DFT results

According to r2SCAN, scandium rhodium aluminum boride (Sc2Rh5AlB2) (P4/mbm) has a B 2p PDOS per atom integrated over occupied states of 2.4 and an occupied B 2p band centre relative to EF of -4.52 eV.
At the r²SCAN+rVV10 level, MgAl2Br8 (C2/c) shows an Al 3p PDOS per atom integrated over occupied states of 1.6, a Br 4p PDOS per atom integrated over occupied states of 5.4 and a DOS-weighted average of E − E_VBM over occupied Br 4p states of -1.54 eV.
At the r2SCAN level, Sc4GeTeSe2 (P2/m) shows a Sc 3d PDOS per atom integrated over occupied states of 1.9, an occupied Sc 3d band centre relative to EF of -2.92 eV, a Ge 4s PDOS per atom integrated over occupied states of 1.5, an occupied Ge 4s band centre relative to EF of -8.82 eV, a Ge 4p PDOS per atom integrated over occupied states of 3.4 and an occupied Ge 4p band centre relative to EF of -2.26 eV.
According to r2SCAN, intermetallic Zr2WMn3 (R-3m) has a Zr 4d PDOS per atom integrated over occupied states of 3.1, an occupied Zr 4d band centre relative to EF of -1.85 eV, a W 5d PDOS per atom integrated over occupied states of 5.1, an occupied W 5d band centre relative to EF of -2.48 eV, a Mn 3d PDOS per atom integrated over occupied states of 5.8 and an occupied Mn 3d band centre relative to EF of -1.96 eV.
At the r2SCAN level, intermetallic MnFeNiAl (F-43m) shows a Mn 3d PDOS per atom integrated over occupied states of 5.7, an occupied Mn 3d band centre relative to EF of -2.53 eV, a Fe 3d PDOS per atom integrated over occupied states of 7.0, an occupied Fe 3d band centre relative to EF of -1.73 eV, a Ni 3d PDOS per atom integrated over occupied states of 8.8 and an occupied Ni 3d band centre relative to EF of -2.37 eV.
At the r2SCAN level, cobalt palladium germanide (CoPdGe4) (R-3m) shows a Ge 4p PDOS per atom integrated over occupied states of 2.6 and an occupied Ge 4p band centre relative to EF of -4.11 eV.
According to r2SCAN, SrNiPt (P63/mmc) has a Ni 3d PDOS per atom integrated over occupied states of 8.9, an occupied Ni 3d band centre relative to EF of -1.18 eV, a Pt 5d PDOS per atom integrated over occupied states of 9.3 and an occupied Pt 5d band centre relative to EF of -2.94 eV.
According to r2SCAN, titanium niobium antimonide (TiNbSb) (I4/mmm) has a Ti 3d PDOS per atom integrated over occupied states of 3.0, an occupied Ti 3d band centre relative to EF of -1.65 eV, a Nb 4d PDOS per atom integrated over occupied states of 4.4, an occupied Nb 4d band centre relative to EF of -2.21 eV, a Sb 5s PDOS per atom integrated over occupied states of 1.5 and an occupied Sb 5s band centre relative to EF of -10.47 eV.
According to r²SCAN+U, cesium manganese fluoride (Cs3MnF5) (I4/mcm) has a Cs 5p PDOS per atom integrated over occupied states of 5.9, a DOS-weighted average of E − E_VBM over occupied Cs 5p states of -6.61 eV, a Mn 3d PDOS per atom integrated over occupied states of 5.2, a DOS-weighted average of E − E_VBM over occupied Mn 3d states of -1.48 eV, a F 2p PDOS per atom integrated over occupied states of 5.8 and a DOS-weighted average of E − E_VBM over occupied F 2p states of -2.76 eV.
According to r2SCAN, TiGeO4 (Cmmm) has an O 2p PDOS per atom integrated over occupied states of 4.9 and a DOS-weighted average of E − E_VBM over occupied O 2p states of -3.08 eV.
At the r2SCAN level, CrFeSi (Cmmm) shows a Cr 3d PDOS per atom integrated over occupied states of 5.2, an occupied Cr 3d band centre relative to EF of -2.51 eV, a Fe 3d PDOS per atom integrated over occupied states of 7.1, an occupied Fe 3d band centre relative to EF of -1.93 eV, a Si 3p PDOS per atom integrated over occupied states of 2.9 and an occupied Si 3p band centre relative to EF of -4.90 eV.
At the r²SCAN+rVV10 level, intermetallic SrSnBi (Cm) shows a Sn 5s PDOS per atom integrated over occupied states of 1.6, an occupied Sn 5s band centre relative to EF of -7.23 eV, a Sn 5p PDOS per atom integrated over occupied states of 3.0, an occupied Sn 5p band centre relative to EF of -2.52 eV, a Bi 6s PDOS per atom integrated over occupied states of 1.9 and an occupied Bi 6s band centre relative to EF of -10.85 eV.
According to r2SCAN, ScHfCuZn (P4mm) has a Zn 3d PDOS per atom integrated over occupied states of 9.9 and an occupied Zn 3d band centre relative to EF of -7.31 eV.
At the r2SCAN level, potassium magnesium chloride (KMgCl3) (P4/mbm) shows a K 3p PDOS per atom integrated over occupied states of 6.0, a DOS-weighted average of E − E_VBM over occupied K 3p states of -11.38 eV, a Cl 3p PDOS per atom integrated over occupied states of 5.8 and a DOS-weighted average of E − E_VBM over occupied Cl 3p states of -1.37 eV.
At the r2SCAN level, MnPtCuZn (F-43m) shows a Zn 3d PDOS per atom integrated over occupied states of 10 and an occupied Zn 3d band centre relative to EF of -7.63 eV.
According to r2SCAN, terbium nickel boride (Tb3Ni7B2) (P6_3/mmc) has a Tb 5d PDOS per atom integrated over occupied states of 2.4, an occupied Tb 5d band centre relative to EF of -2.81 eV, a Ni 3d PDOS per atom integrated over occupied states of 8.8, an occupied Ni 3d band centre relative to EF of -2.42 eV, a B 2p PDOS per atom integrated over occupied states of 2.7 and an occupied B 2p band centre relative to EF of -4.46 eV.